r2SCAN+rVV10 gives Li2O4PbZn (space group No. 119) a density of 7.05 g/cm³, an energy above competing phases of 25 meV/atom and a cohesive energy of 4.04 eV/atom. r2SCAN predicts that CLaRu3 (space group No. 221) has a density of 10.10 g/cm³, an energy above competing phases of 141 meV/atom, a cohesive energy of 6.13 eV/atom and a states at Fermi level of 0.48 per eV per atom.